r2SCAN run on CoFe2Pd3 (#123), (110) facet, 3.7 Å slab finished: density of states within about 0.2 eV of the Fermi energy = 0.901 states/eV per atom, spin polarisation in the vicinity of the Fermi level = -70.69 %, largest single-site spin moment (m_max) = 3.412 μB